First-principles data

compound & symmetry & system & functional & remark & result & measured \\
\hline
intermetallic Nb$_{3}$Pt$_{3}$Au$_{2}$ & P4$_{2}$/n, tetragonal & - & DFT (r2SCAN) & - & bulk modulus B 229 GPa & - \\
Zr2W3Os & R-3m & (10-17) surface & DFT (r2SCAN) & - & surface energy σ 3.1 J m⁻² & - \\
yttrium hafnium nitride (Y$_{4}$HfN$_{5}$) & I4, tetragonal & - & DFT (r2SCAN) & - & total magnetic moment per atom 0.0 μB/atom & - \\
zinc titanium oxide (Zn$_{2}$Ti$_{3}$O$_{8}$) & P6$_{3}$mc, hexagonal & - & hybrid DFT (HSE06) & - & total magnetic moment per atom 0.0 μB/atom & - \\
ordered Hf$_{0.2}$Zr$_{0.8}$N & I4/m, tetragonal & - & DFT (r2SCAN) & - & volume per atom 12 Å³ per atom & - \\
CuPt-ordered InGaAs2 & R3m & - & the study of doping limits (r2SCAN, against HSE06's band edges) & - & Fermi-level limit for hole doping, measured upward from the top of the valence band -0.65 eV; n-type pinning energy below the CBM -0.99 eV & - \\
Sc$_{2}$SiAs & I4$_{1}$/amd, tetragonal & - & DFT (r2SCAN) & - & volume per atom 19 Å³ per atom & - \\
niobium molybdenum oxide (NbMo$_{3}$O$_{11}$) & P2$_{1}$/m, monoclinic & - & r2SCAN+U+rVV10 & - & ρ 4.08 g/cm^3; energy relative to competing phases 49 meV per atom & - \\
Nb$_{3}$Co$_{3}$CuInSn$_{2}$ & Imm2, orthorhombic & (112)-oriented surface, spin polarization neglected & DFT (r2SCAN) & may be polar & surface energy σ 2.1 J m⁻² & - \\
BeGa$_{2}$SiN$_{4}$ & I-4, tetragonal & (110)-oriented surface & DFT (PBEsol) & - & surface energy σ 3.2 J m⁻² & - \\
PbTi$_{8}$Si$_{15}$O$_{48}$ & P1, triclinic & - & r2SCANh & - & calculated band gap 4.2 eV & - \\
lithium bismuth sulfide (Li$_{5}$Bi$_{4}$S$_{9}$) & I4/mmm, tetragonal & - & r2SCAN+rVV10 & - & volume per atom 21 Å³ per atom & - \\
calcium aluminum tantalum oxide (Ca$_{4}$AlTaO$_{8}$) & P2$_{1}$/c, monoclinic & - & DFT (r2SCAN) & - & bulk modulus B 146 GPa & - \\
Mg11Hg4GeTe16 & Pmm2 & - & HSEsol & - & volume per atom 34 Å³ per atom & - \\
MgTcSi62 & R3m & - & DFT (r2SCAN) & - & volume per atom 20 Å³ per atom & - \\
intermetallic Pt$_{2}$Zn & Pmma, orthorhombic & - & DFT (r2SCAN) & - & total magnetic moment per atom 0.0 μB/atom & - \\
K$_{4}$Ga$_{2}$O$_{3}$(O$_{2}$)$_{2}$ & C2, monoclinic & - & DFT (r2SCAN) & - & total magnetic moment per atom 0.0 μB/atom & - \\
potassium beryllium vanadium oxide (KBeVO$_{4}$) & I-4, tetragonal & - & DFT (r2SCAN) & - & calculated minimum direct band gap 3.92 eV & - \\
titanium niobium carbide (Ti$_{5}$NbC$_{6}$) & C2/m, monoclinic & (10-1)-oriented surface & DFT (r2SCAN) & - & surface energy σ 1.7 J m⁻² & - \\
cadmium monosulfide (CdS) & P6$_{3}$/mmc, hexagonal & - & r2SCAN+rVV10 & - & ρ 5.98 g/cm^3; energy relative to competing phases 66 meV per atom; cohesive energy E$_{c}$ 2.92 eV per atom & CdS (P63mc): cohesive energy = 538 kJ/mol, or 2.79 eV per atom (heats of formation); CdS (wurtzite, P63mc): density = 4.84 g/cm³ \\
magnesium hafnate (MgHfO$_{3}$) & R-3, rhombohedral & (0001)-oriented surface, slab: large & the study of adsorption in HSE06+D4 (starting from r2SCAN's structures) & - & adsorption energy E$_{ads}$ of OH calculated using HSE06 with the D4 dispersion correction 2.09 eV & - \\
barium gallium oxide (BaGa$_{4}$O$_{7}$) & P6$_{3}$/m, hexagonal & - & derived from a search for surface states (r2SCAN) & may differ on a face or cut of like energy & semilocal E$_{g}$(surface)/E$_{g}$(bulk) 90 % & - \\
Sr$_{8}$Zn$_{4}$Ta$_{3}$SbO$_{20}$F$_{4}$ & P-1, triclinic & (100)-oriented surface & r2SCAN+rVV10 & - & surface energy σ 1.3 J m⁻² & - \\
lutetium tungsten oxide (LuW$_{15}$O$_{48}$) & P1, triclinic & - & r2SCAN+U & - & formation energy from the elements -2.2 eV per atom & - \\
Cs2CuBi & Cmcm & - & r2SCAN+rVV10 & - & volume per atom 41 Å³ per atom & - \\
InGaF4 & Pnma & - & DFT (r2SCAN) & - & ε$_{elec}$ from r2SCAN 3.41 & - \\
ordered Mg$_{0.75}$Zn$_{0.25}$O & I4/mmm, tetragonal & - & DFT (r2SCAN) & - & bulk modulus B 173 GPa & - \\
La$_{12}$BiMg$_{3}$Al$_{5}$Se$_{27}$ & P1, triclinic & neutral vacant Se site (VSe), Se-rich conditions & DFT (r2SCAN) & - & defect formation energy 3.4 eV & - \\
Si$_{2}$P$_{2}$H$_{7}$ & P-1, triclinic & - & DFT (r2SCAN) & - & ε$_{elec}$ from r2SCAN 3.18 & - \\
LiCaGaAsS & R-3m, rhombohedral & - & hybrid DFT (HSE06) & - & calculated minimum direct band gap 1.58 eV; calculated band gap including spin-orbit coupling 1.56 eV & - \\
lanthanum molybdenum telluride (LaMo$_{6}$Te$_{8}$) & R-3, rhombohedral & - & DFT (r2SCAN) & - & total magnetic moment per atom 0.0 μB/atom & - \\
Zr3InC2Sb & R3m & - & DFT (r2SCAN) & - & ρ 7.12 g/cm^3; energy relative to competing phases 72 meV per atom; cohesive energy E$_{c}$ 6.09 eV per atom; DOS at E$_{F}$ 0.32 per eV per atom & - \\